Simulation summary

r2SCAN+rVV10 with HSE06 band edges predicts that corundum-type Mg4Nb2O9(0001) covered by chalcopyrite-type CuPN2(100) has a valence band lineup (CuPN2 measured from Mg4Nb2O9) of 2.16 eV and a conduction band lineup (CuPN2 measured from Mg4Nb2O9) of 0.21 eV.
r2SCAN+rVV10 with HSE06 band edges predicts that Im-3 IrP3(110) on Fm-3m Mg2Sn(110) has a valence band lineup (IrP3 measured from Mg2Sn) of 0.20 eV and a conduction band lineup (IrP3 measured from Mg2Sn) of 0.85 eV.
r2SCAN+rVV10 with HSE06 band edges predicts that monoclinic Ga2Se3(010) covered by tetragonal Cs2HgO2(101) has a valence band lineup (Cs2HgO2 measured from Ga2Se3) of -0.09 eV and a conduction band lineup (Cs2HgO2 measured from Ga2Se3) of 1.27 eV.
r2SCAN+rVV10 with HSE06 band edges predicts that wolframite-type InNbO4(110) covered by columbite-type CaNb2O6(010) has a valence band lineup (CaNb2O6 measured from InNbO4) of -0.86 eV and a conduction band lineup (CaNb2O6 measured from InNbO4) of -0.44 eV.
r2SCAN+rVV10 with HSE06 band edges gives rhombohedral Al2O3(0001) covered by rhombohedral InSe(0001) a valence band lineup (InSe measured from Al2O3) of 1.60 eV and a conduction band lineup (InSe measured from Al2O3) of -5.47 eV.
r2SCAN+rVV10 with HSE06 band edges predicts that cubic Si(100) covered by rhombohedral CuRhO2(01-12) has a valence band lineup (CuRhO2 measured from Si) of -0.66 eV and a conduction band lineup (CuRhO2 measured from Si) of 0.52 eV.
r2SCAN+rVV10 with HSE06 band edges gives cubic ErAuSn(110) covered by tetragonal CdSiAs2(110) (remark: 4f levels left out) a valence band lineup (CdSiAs2 measured from ErAuSn) of -0.87 eV and a conduction band lineup (CdSiAs2 measured from ErAuSn) of 0.56 eV.
r2SCAN+rVV10 with HSE06 band edges predicts that orthorhombic PdS2(001) covered by orthorhombic Au2O3(010) has a valence band lineup (Au2O3 measured from PdS2) of -0.64 eV and a conduction band lineup (Au2O3 measured from PdS2) of 0.96 eV.
r2SCAN+rVV10 with HSE06 band edges gives tetragonal CaHI(001) covered by defect chalcopyrite ZnIn2Se4(100) a valence band lineup (ZnIn2Se4 measured from CaHI) of -0.16 eV and a conduction band lineup (ZnIn2Se4 measured from CaHI) of -2.26 eV.
r2SCAN+rVV10 with HSE06 band edges predicts that orthorhombic AlTaO4(010) covered by cubic BaSe(100) has a valence band lineup (BaSe measured from AlTaO4) of 1.98 eV and a conduction band lineup (BaSe measured from AlTaO4) of -0.34 eV.
r2SCAN+rVV10 with HSE06 band edges gives monoclinic ScNbO4(010) covered by hexagonal CdS(11-20) a valence band lineup (CdS measured from ScNbO4) of 1.61 eV and a conduction band lineup (CdS measured from ScNbO4) of -1.33 eV.
r2SCAN+rVV10 with HSE06 band edges predicts that P21/m HfSe3(101) on Pnma Sb2Se3(100) has a valence band lineup (HfSe3 measured from Sb2Se3) of 0.20 eV and a conduction band lineup (HfSe3 measured from Sb2Se3) of -0.32 eV.
r2SCAN+rVV10 with HSE06 band edges predicts that cubic Ge(110) covered by tetragonal ZnGeAs2(110) (remark: not checked against measurements) has a valence band lineup (ZnGeAs2 measured from Ge) of -0.47 eV and a conduction band lineup (ZnGeAs2 measured from Ge) of -0.12 eV.
r2SCAN+rVV10 with HSE06 band edges predicts that pyroxene-type BiGaO3(010) covered by monoclinic Ta2O5(100) has a valence band lineup (Ta2O5 measured from BiGaO3) of -3.29 eV and a conduction band lineup (Ta2O5 measured from BiGaO3) of -1.55 eV.
r2SCAN+rVV10 with HSE06 band edges predicts that P-3m1 La2O3(01-11) on P-3m1 Ge2Sb2Te5(0001) has a valence band lineup (La2O3 measured from Ge2Sb2Te5) of -1.58 eV and a conduction band lineup (La2O3 measured from Ge2Sb2Te5) of 3.36 eV.
r2SCAN+rVV10 with HSE06 band edges gives β-TeO3(12-32) covered by cubic MnO(100) a valence band lineup (MnO measured from TeO3) of 1.54 eV and a conduction band lineup (MnO measured from TeO3) of 1.40 eV.
HSE predicts that chalcopyrite CuAlTe2(110) covered by tetragonal CuInSe2(110), coincidence cell 3 (remark: this method missed its lab check) has a valence band lineup (CuInSe2 measured from CuAlTe2) of -0.16 eV and a conduction band lineup (CuInSe2 measured from CuAlTe2) of -1.53 eV.
r2SCAN+rVV10 with HSE06 band edges gives monoclinic InGa3N4(010) [wurtzite (11-20)] covered by tetragonal Ba2CaWO6(101) a valence band lineup (Ba2CaWO6 measured from InGa3N4) of -0.92 eV and a conduction band lineup (Ba2CaWO6 measured from InGa3N4) of 1.14 eV.
r2SCAN+rVV10 with HSE06 band edges predicts that tetragonal AgInSe2(110) covered by cubic InP(110) (remark: not checked against measurements) has a valence band lineup (InP measured from AgInSe2) of -0.01 eV and a conduction band lineup (InP measured from AgInSe2) of 0.49 eV.
r2SCAN+rVV10 with HSE06 band edges gives orthorhombic Cu2CdGeS4(010) covered by tetragonal KrF2(101) a valence band lineup (KrF2 measured from Cu2CdGeS4) of -1.70 eV and a conduction band lineup (KrF2 measured from Cu2CdGeS4) of 1.24 eV.
r2SCAN+rVV10 with HSE06 band edges gives Pn-3m Cu2O(110) on P-4m2 InGaAs2(100) [zincblende (110)] a valence band lineup (Cu2O measured from InGaAs2) of -0.44 eV and a conduction band lineup (Cu2O measured from InGaAs2) of 0.96 eV.
HSE predicts that cubic ZnTe(100) covered by cubic PbSe(100), coincidence cell 2 (remark: this method missed its lab check) has a valence band lineup (PbSe measured from ZnTe) of -0.14 eV and a conduction band lineup (PbSe measured from ZnTe) of -1.88 eV.
r2SCAN+rVV10 with HSE06 band edges predicts that orthorhombic YF3(101) covered by orthorhombic Ag3PSe4(010) has a valence band lineup (Ag3PSe4 measured from YF3) of 4.86 eV and a conduction band lineup (Ag3PSe4 measured from YF3) of -4.13 eV.
r2SCAN+rVV10 with HSE06 band edges gives half-Heusler TaRuSb(110) covered by monoclinic Ba2TiO4(10-1) a valence band lineup (Ba2TiO4 measured from TaRuSb) of -3.71 eV and a conduction band lineup (Ba2TiO4 measured from TaRuSb) of 0.81 eV.
r2SCAN+rVV10 with dielectric-dependent hybrid r2SCAN band edges gives tetragonal AlGaAs2(112) [zincblende (110)] covered by cubic CuBr(110), coincidence cell 2 (remark: not checked against measurements) a valence band lineup (CuBr measured from AlGaAs2) of -0.66 eV and a conduction band lineup (CuBr measured from AlGaAs2) of 0.16 eV.
r2SCAN+rVV10 with dielectric-dependent hybrid r2SCAN band edges gives tetragonal CdSiAs2(110) covered by cubic AlAs(110) (remark: not checked against measurements) a valence band lineup (AlAs measured from CdSiAs2) of -0.46 eV and a conduction band lineup (AlAs measured from CdSiAs2) of 0.24 eV.
r2SCAN+rVV10 with HSE06 band edges gives C2/c Li3TaO4(001) on I4/mmm Sr4P2O(110) a valence band lineup (Li3TaO4 measured from Sr4P2O) of -3.72 eV and a conduction band lineup (Li3TaO4 measured from Sr4P2O) of 0.53 eV.
r2SCAN+rVV10 with HSE06 band edges predicts that Pnma Ca2Sn(100) on R-3m B6O(10-11) has a valence band lineup (Ca2Sn measured from B6O) of 1.77 eV and a conduction band lineup (Ca2Sn measured from B6O) of -0.65 eV.
r2SCAN+rVV10 with HSE06 band edges predicts that hexagonal SrIn2P2(0001) covered by scheelite ZrGeO4(001) has a valence band lineup (ZrGeO4 measured from SrIn2P2) of -4.22 eV and a conduction band lineup (ZrGeO4 measured from SrIn2P2) of 0.60 eV.
r2SCAN+rVV10 with HSE06 band edges predicts that hexagonal MoSe2(0001) covered by tetragonal MgF2(101) has a valence band lineup (MgF2 measured from MoSe2) of -5.22 eV and a conduction band lineup (MgF2 measured from MoSe2) of 3.01 eV.
HSE gives tetragonal MgSiAs2(110) covered by tetragonal AgGaS2(110) (remark: not checked against measurements) a valence band lineup (AgGaS2 measured from MgSiAs2) of -0.76 eV and a conduction band lineup (AgGaS2 measured from MgSiAs2) of -0.23 eV.
r2SCAN+rVV10 with HSE06 band edges gives Im-3 IrP3(100) on Cmc21 SrBi2Ta2O9(100) a valence band lineup (IrP3 measured from SrBi2Ta2O9) of 3.76 eV and a conduction band lineup (IrP3 measured from SrBi2Ta2O9) of 0.72 eV.